Calculations on C3Si5 [P3m1] with PBE yield a mass density of 3.067 g/cc, an avg. NN distance r_NN of 1.972 Å, a unit-cell edge length a of 2.761 Å, a lattice constant c of 14.47 Å and a C-site bond length averaged over the 4 nearest neighbours of 1.755 Å.
With GLLB-SC, we obtain for monoclinic SnSi3CGe3 [Cm] a hole eff. mass (directional harmonic avg.) of 0.184 m₀.